According to transition-state theory on ωB97M-V//r2SCAN+rVV10, the reaction AcOH → OAc* + H* (by O-H scission, opening one of the surface's Si-N bonds; AcOH = acetic acid) on amorphous Si₃N₄ with surface densities of 4.3 NH₂ and 4.3 NH per nm² (supercell area 1.16 nm², p_gas = 10 Pa) (remark: r2SCAN+rVV10 missed its lab check on sticking probabilities; its edge-sharing tetrahedra may be unusually reactive; one patch of a glass that a learned potential made; the product can fall back, so it assumes a further step that takes 1 s; the slab has a lower form; with estimated vibrations) has a log10 of the net rate per site in s⁻¹ at 150 °C, ignoring competing reactions of 0.6, a log10 of the net rate per site in s⁻¹ at 250 °C, ignoring competing reactions of -2.2, a log10 of the net rate per site in s⁻¹ at 350 °C, ignoring competing reactions of -4.0 and a log10 of the net rate per site in s⁻¹ at 450 °C, ignoring competing reactions of -5.4.